Computed values

When Al(Me-amd)(C2H5)2 adsorbed on Al/Ni-terminated NiAl(110) (Me-amd: N,N'-dimethylacetamidinate) is calculated with rev-vdW-DF2 (remark: this method missed its lab check on binding energies), the ΔG_ads (harmonic approximation, 200 °C, 10 Pa) is 0.28 eV, the ΔG_ads (harmonic approximation, 300 °C, 10 Pa) is 0.63 eV and the ΔG_ads (harmonic approximation, 400 °C, 10 Pa) is 0.99 eV.
When cyclic C(CH2CH3)CH2CH2CH2CH adsorbed on the Co(0001) surface is calculated with r2SCAN+rVV10//rev-vdW-DF2 (remark: the same calculation in rev-vdW-DF2 missed its lab check on binding energies), the ΔG_ads (harmonic approximation, 200 °C, 10 Pa) is 0.01 eV, the ΔG_ads (harmonic approximation, 300 °C, 10 Pa) is 0.30 eV and the ΔG_ads (harmonic approximation, 400 °C, 10 Pa) is 0.58 eV.
We ran RPBE//rev-vdW-DF2 on CH3NH2 adsorbed on Si-terminated IrSi(011) (axes b < a < c) (remark: the same calculation in rev-vdW-DF2 missed its lab check on binding energies) and found that its ΔG_ads (harmonic approximation, 200 °C, 10 Pa) is 0.35 eV, its ΔG_ads (harmonic approximation, 300 °C, 10 Pa) is 0.60 eV and its ΔG_ads (harmonic approximation, 400 °C, 10 Pa) is 0.84 eV.
We ran RPBE//rev-vdW-DF2 on TiBr3 on Al-terminated Al3Ti(110) (remark: the same calculation in rev-vdW-DF2 missed its lab check on binding energies; the program warned about an electronic state) and found that its ΔG_ads (harmonic approximation, 200 °C, 10 Pa) is -0.21 eV, its ΔG_ads (harmonic approximation, 300 °C, 10 Pa) is 0.06 eV and its ΔG_ads (harmonic approximation, 400 °C, 10 Pa) is 0.34 eV.